Computed values

| formula | space group | theory | result |
|---|---|---|---|
| Ir3PdGa4 | P4/mmm | DFT (r2SCAN) | electrons per atom (filled shells, Ga 4p) 2.1; band centre from the Fermi level (filled shells, Ga 4p) -5.37 eV |
| C5H12N2O | P21/c | r²SCAN+rVV10 | electrons per atom (filled shells, N 2p) 4.0; band centre from the valence band top (filled shells, N 2p) -4.91 eV |
| RbLiFeBr4 | I-4 | r²SCAN+U+rVV10 | electrons per atom (filled shells, Rb 4p) 6.0; band centre from the valence band top (filled shells, Rb 4p) -9.64 eV; electrons per atom (filled shells, Fe 3d) 6.2; band centre from the valence band top (filled shells, Fe 3d) -3.79 eV; electrons per atom (filled shells, Br 4p) 5.7; band centre from the valence band top (filled shells, Br 4p) -1.79 eV |
| Rb2NbNiS4 | Fddd | r²SCAN+rVV10 | electrons per atom (filled shells, Rb 4p) 6.0; band centre from the valence band top (filled shells, Rb 4p) -11.12 eV; electrons per atom (filled shells, Ni 3d) 8.6; band centre from the valence band top (filled shells, Ni 3d) -1.84 eV; electrons per atom (filled shells, Nb 4d) 4.1; electrons per atom (filled shells, S 3p) 4.7 |
| cubic Laves phase TiBe2 | - | DFT (r2SCAN) | electrons per atom (filled shells, Ti 3d) 2.7; band centre from the Fermi level (filled shells, Ti 3d) -1.32 eV |
| Ca4CoSn8 | Pmm2 | DFT (r2SCAN) | electrons per atom (filled shells, Co 3d) 8.1; band centre from the Fermi level (filled shells, Co 3d) -1.63 eV; electrons per atom (filled shells, Sn 5s) 1.6; band centre from the Fermi level (filled shells, Sn 5s) -7.10 eV; electrons per atom (filled shells, Sn 5p) 3.0; band centre from the Fermi level (filled shells, Sn 5p) -2.42 eV |
| La4PN2 | Cmcm | DFT (r2SCAN) | electrons per atom (filled shells, La 5d) 1.8; band centre from the Fermi level (filled shells, La 5d) -2.22 eV; electrons per atom (filled shells, La 4f) 0.2; band centre from the Fermi level (filled shells, La 4f) -2.20 eV; electrons per atom (filled shells, P 3p) 3.7; band centre from the Fermi level (filled shells, P 3p) -2.74 eV |
| Ca2Pt4AuGa3 | P-4m2 | DFT (r2SCAN) | electrons per atom (filled shells, Ga 4p) 2.3; band centre from the Fermi level (filled shells, Ga 4p) -3.62 eV |